DFT results

HfSiO4 (I41/amd), Cu on Hf's site
functional: r2SCAN meta-GGA
remark: the spin is unsure; this charge state isn't settled
m_loc(Cu), q = 0, PAW-sphere projection: 0.98 μ_B